compound & symmetry & case & method & modulus of rigidity [GPa] & modulus of elasticity in tension [GPa] & lab value \\
\hline
RbTa(BO$_{3}$)$_{2}$ & R$\bar{3}$ & - & r2SCAN meta-GGA & 39 & 96 & - \\
Ru$_{2}$SiS$_{4}$ & Fd$\bar{3}$m & - & r2SCAN meta-GGA & 52 & 137 & - \\
Ni$_{7}$Ga & Fm$\bar{3}$m & - & GGA-PBE & 82 & 215 & - \\
BaMo$_{3}$Se$_{3}$ & P6$_{3}$/m & - & r2SCAN meta-GGA & 33 & 83 & - \\
ReTc$_{3}$ & P6$_{3}$/mmc & - & r2SCAN meta-GGA & 137 & 362 & - \\
YReSi & P$\bar{6}$2m & - & r2SCAN meta-GGA & 62 & 163 & - \\
NaSiH$_{3}$ & R3m & - & r2SCAN meta-GGA & 3 & 7 & - \\
PdF$_{2}$ & Pbcn & - & r2SCAN meta-GGA & 20.8 & 58 & - \\
LiBO$_{2}$ & I$\bar{4}$2d & - & r²SCAN+rVV10 & 121 & 294 & - \\
Zr$_{2}$Ga$_{7}$Ge & Imm2 & without spin polarization & GGA-PBE & 42 & 109 & - \\
TlUO3 & Pm-3m & - & r2SCAN meta-GGA & 64 & 169 & - \\
tetragonal AgI & P4/nmm & - & r²SCAN+rVV10 & 6 & 17 & AgI (wurtzite, P63mc): shear modulus = 4.39 GPa (298 K, Hill average of measured single-crystal constants, ultrasonic pulse); AgI (β, P63mc): Young's modulus = 12 GPa \\
Na2Li3AuSb2 & P63/mmc & - & r2SCAN meta-GGA & 11 & 29 & - \\
CrVO$_{5}$ & Pnma & - & r²SCAN+rVV10 & 35.9 & 85.4 & - \\
KTa(PO4)2 & C2/m & - & r2SCAN meta-GGA & 21 & 52 & - \\
EuNiSi$_{3}$ & I4mm & - & GGA-PBE & 62 & 154 & - \\
FeAlO3 & R3c & - & r²SCAN+U & 122 & 312 & - \\
HfPtZnGa4 & P4/mmm & - & r2SCAN meta-GGA & 50 & 133 & - \\
EuMnSi & P6$_{3}$/mmc & - & r2SCAN meta-GGA & 40.3 & 96 & - \\
BiCo$_{2}$F$_{9}$ & C2 & - & r²SCAN+U & 19.6 & 46 & - \\
TeO3 & R-3 & - & r²SCAN+rVV10 & 24.6 & 64.5 & - \\
Re$_{6}$BeB$_{2}$ & Pbcn & - & r2SCAN meta-GGA & 174 & 452 & - \\
KF & Fm$\bar{3}$m & - & r²SCAN+rVV10 & 19 & 48 & shear modulus = 17 GPa (rocksalt), Young's modulus = 41 GPa \\
cubic AlF$_{3}$ & - & - & r²SCAN+rVV10 & 85.2 & 212 & - \\